Simulation summary

According to RPBE, B at the symmetric Σ7 [-111] tilt grain boundary on the (321) plane in bcc Mo (one solute atom per 0.93 nm²) (remark: the same calculation in r2SCAN missed its lab check) has a solute trapping energy at the most stable trap site relative to an interstitial site in bulk Mo, negative if trapped of -2.60 eV.